1. HfMoTi in Amm2: r2SCAN largest spin moment within a sphere 0.39 μB
2. CoFNa₂O₄P in P6₃/m: r²SCAN+U largest spin moment within a sphere 2.61 μB, mean spin splitting in the top 1 eV of filled states 0.009 eV, mean spin splitting in the bottom 1 eV of empty states 0.001 eV, best other order less best altermagnet 0.6 meV per magnetic atom